Task: estimate the HSE06 hybrid DFT result for the C interstitial near the SiO2/4H-SiC(11-20) interface (within the a-SiO2 film, 4.7 Å away from interface no. 1, (2 O, 1 Si)-coordinated at net charge +2, (1 O, 2 Si)-coordinated at net charge -2) (remark: one site in one model; this method missed its lab check).
Answer: isotropic C-13 hyperfine coupling of the atom with the most spin (charge state -1) 66.6 MHz